First-principles data

| formula | case | method | remark | result |
|---|---|---|---|---|
| gas-phase protolysis MoO2(acac)2 + CH3OH → MoO2(CH3O)(acac) + Hacac | Hacac: acetylacetone (enol), acac: acetylacetonate | PW6B95-D3(BJ)//ωB97X-D3(BJ) | the same calculation in ωB97M-V missed its lab check on transition metals' reaction enthalpies | enthalpy change of the reaction at 298 K 22.3 kJ/mol |
| WF$_{6}$ + PH$_{3}$ → W(PH$_{2}$)F$_{5}$ + HF (gas-phase protonolysis) | - | CCSD(T)//ωB97X-D3(BJ) | the same calculation in ωB97M-V missed its lab check on transition metals' reaction enthalpies | enthalpy change of the reaction at 298 K 132.6 kJ/mol |
| gas-phase reaction Rh[MeC(NMe)2](CO)$_{2}$ + Cl → Rh(CH$_{3}$NC(CH$_{3}$)NCH$_{2}$)(CO)$_{2}$ + HCl | Me-amd: N,N'-dimethylacetamidinate | ωB97M-V//ωB97X-D3(BJ) | this method missed its lab check on transition metals' reaction enthalpies | enthalpy change of the reaction at 298 K -74.3 kJ/mol; Δ$_{r}$G(100 °C, 1 bar) -80.3 kJ/mol; Δ$_{r}$G(200 °C, 1 bar) -82.4 kJ/mol; Δ$_{r}$G(300 °C, 1 bar) -84.6 kJ/mol; Δ$_{r}$G(400 °C, 1 bar) -86.9 kJ/mol |
| formation of RuH(GeH$_{3}$)(CO)$_{3}$ from Ru(CO)$_{3}$ and GeH$_{4}$ by gas-phase oxidative addition | - | ωB97M-V//ωB97X-D3(BJ) | this method missed its lab check on transition metals' reaction enthalpies | enthalpy change of the reaction at 298 K -171.9 kJ/mol; Δ$_{r}$G(100 °C, 1 bar) -116.7 kJ/mol; Δ$_{r}$G(200 °C, 1 bar) -101.4 kJ/mol; Δ$_{r}$G(300 °C, 1 bar) -86.2 kJ/mol; Δ$_{r}$G(400 °C, 1 bar) -71.2 kJ/mol |
| RhF6 + (CH3)2NNH2 → Rh(CH3N(CH3)NH)F5 + HF (protonolysis, gas phase) | - | r2SCAN-D4//ωB97X-D3(BJ) | the same calculation in ωB97M-V missed its lab check on transition metals' reaction enthalpies; a species has a lower, rearranged form | enthalpy change of the reaction at 298 K -296.7 kJ/mol |
| gas-phase silylation Sc(acac)3 + SiH4 → Sc(SiH3)(acac)2 + Hacac | Hacac: acetylacetone (enol), acac: acetylacetonate | PBE0-D3(BJ)//ωB97X-D3(BJ) | not checked against measurements | enthalpy change of the reaction at 298 K 224.8 kJ/mol |
| metathesis reaction Si(OCH$_{3}$)$_{4}$ + Zn(C$_{2}$H$_{5}$)$_{2}$ → Si(CH$_{2}$CH$_{3}$)(OCH$_{3}$)$_{3}$ + Zn(C$_{2}$H$_{5}$)(CH$_{3}$O) in the gas phase | - | ωB97M-V//ωB97X-D3(BJ) | not checked against measurements | enthalpy change of the reaction at 298 K 47.9 kJ/mol; Δ$_{r}$G(100 °C, 1 bar) 39.8 kJ/mol; Δ$_{r}$G(200 °C, 1 bar) 37.7 kJ/mol; Δ$_{r}$G(300 °C, 1 bar) 35.6 kJ/mol; Δ$_{r}$G(400 °C, 1 bar) 33.6 kJ/mol |
| gas-phase insertion MoHCp(CO)3 + SiCl2 → Mo(SiHCl2)Cp(CO)3 | - | r2SCAN-D4//ωB97X-D3(BJ) | the same calculation in ωB97M-V missed its lab check on transition metals' reaction enthalpies | enthalpy change of the reaction at 298 K -208.7 kJ/mol |